PBEsol ΔSCF on r2SCAN+rVV10 geometries run on pristine C54 TiSi2(001), surface Ti atom (bonded to H and 7 Si, and to Si of the adsorbate; level with the adsorbate-free surface's top heavy atom) beside reacted Si2H6 (split into 2 × SiH3 (on Si and Ti)), coverage 0.64 per nm² (remark: its lab check passed, but had no case like this; the thin slab distorts; the surface is metastable, as it has a lower form; other products may be lower) finished: binding energy offset of the titanium 2p3/2 photoemission peak from the substrate's own peak = 0.51 eV
PBEsol ΔSCF on r2SCAN+rVV10 geometries run on clean TiN(100) slab, surface Ti atom (bonded to 5 N, and to O of the adsorbate; 0.1 Å below the adsorbate-free surface's top heavy atom) beside intact adsorbed acetic acid, coverage 0.86 per nm² (remark: its lab check passed, but had no case like this) finished: binding energy offset of the titanium 2p3/2 photoemission peak from the substrate's own peak = 0.16 eV